At the learned potential, on a structure that it relaxed and DFT didn't level, the monoclinic Nb₂TcRhAs₂(10-1) surface (space group P2₁/m, No. 11) shows a MLIP adsorption energy of H (MLIP-relaxed structure, no DFT relaxation) of -0.66 eV, a MLIP adsorption energy of N (MLIP-relaxed structure, no DFT relaxation) of -1.13 eV and a MLIP adsorption energy of O (MLIP-relaxed structure, no DFT relaxation) of -1.20 eV.
According to r2SCAN meta-GGA, BaSr2PdO5 (space group Immm) has a V/N of 15.3 Å³ per atom.
According to r2SCAN meta-GGA, Y2TiSnO7 (space group Imma) has a ρ of 5.63 g/cm^3, a formation energy with respect to competing phases of 10 meV atom⁻¹ and a cohesion energy of 6.52 eV per atom.
According to DFT (PBE), cubic TlS (thallium monosulfide) (space group Fm-3m, No. 225) has a ρ of 7.82 g/cm^3, a formation energy with respect to competing phases of 83 meV atom⁻¹, a cohesion energy of 2.71 eV per atom and a total density of states (TDOS) at E_F of 0.63 per eV per atom. In the lab, TlS (tetragonal, I4/mcm) shows a density of 7.61 g/cm³.